Calculated properties

HSE06 on r2SCAN geometries gives a Ga atom (bonded to 5 O; 3.96 Å from the defect) at interstitial H (charge +1; as a hydroxyl; nearest metals Zn at 2.3 Å, Ga at 2.4 Å, Zn at 2.5 Å, Ga at 2.7 Å and Ga at 3.2 Å) in amorphous GaZnO_x (Ga/Zn = 2/1) (remark: such values missed their lab check; a learned potential made the glass; includes a lasting rearrangement of the glass) a nuclear quadrupole coupling constant C_Q of ⁷¹Ga of 11.1 MHz.

r2SCAN ΔSCF gives an In atom (with a share of the trapped electrons; neighbours O at 2.03, 2.26 and 2.30 Å; nearest metal Ga at 2.66 Å; 1.45 Å from the defect) at an O vacancy (charge 0; the missing O was bonded to 2 In and 1 Ga; nearest metals In at 1.4 Å, Ga at 1.8 Å, In at 2.9 Å, In at 3.3 Å and Zn at 3.5 Å) in amorphous phase of In-Ga-Zn-O with 3:1:1 cation stoichiometry (remark: not checked against measurements; a learned potential made the glass; includes a lasting rearrangement of the glass) a core-electron binding energy shift ΔCEBE of In 3d from the In mean in the defect-free film of 0.19 eV.

r2SCAN+rVV10 on r2SCAN geometries predicts that one impact of a neutral 25 eV Ar atom on chlorinated m-HfO2(-111) with 2.3 on-top Cl and 6.9 bridge-site Cl per nm² (incident along the normal, aimed at a point 0.1 Å from the middle of the widest gap between the top atoms, on a line that passes 0.14 Å from O 0.6 Å below the top and 1.89 Å from Hf 0.1 Å below the top, slab at 0 K, at the moment of the greatest force on the projectile) (remark: not checked against measurements; one trajectory, not a mean) has a P.E. w.r.t. the resting slab and a non-interacting projectile of 12.24 eV.

RPBE//rev-vdW-DF2 predicts that the elementary step Mo(NH)(PF3)4* → Mo(PF3)4* + NH* on the Mo/N termination of β-Mo2N(001) (remark: a bond is so stretched that an adsorbate may be little more than its pieces; further bonds break past the saddle) has an energy barrier for the surface reaction from the adsorbed initial state of 0.43 eV.